First-principles data

[DFT-r2SCAN] Co3Sn2Pd2Ni (P-4m2): net spin moment = 0.7 Bohr magnetons per atom
[r2SCAN+D3(BJ)] C4H12Br4FeAs (F-43m), at 3 GPa: net spin moment = 0.2 Bohr magnetons per atom